DFT results

gaseous AgO⁻, triplet, anion of: silver monoxide by ωB97X-D3(BJ) -> silver–oxygen distance 2.118 Å
gaseous Ag(hfac)(NCMe), NCMe: acetonitrile, hfac: hexafluoroacetylacetonato by PBE0-D3(BJ) -> Ag-O bond length (central atom to ligand) 2.232 Å, Ag-N bond length (central atom to ligand) 2.097 Å, central Ag atomic charge from intrinsic atomic orbitals 0.72 e, atoms-in-molecules (AIM) charge of the central Ag atom 0.72 e
gaseous Ag(dmae), dmae: 2-dimethylaminoethoxo by PBE0-D3(BJ) -> Ag-O bond length (central atom to ligand) 2.099 Å, Ag-N bond length (central atom to ligand) 2.436 Å, central Ag atomic charge from intrinsic atomic orbitals 0.63 e, atoms-in-molecules (AIM) charge of the central Ag atom 0.56 e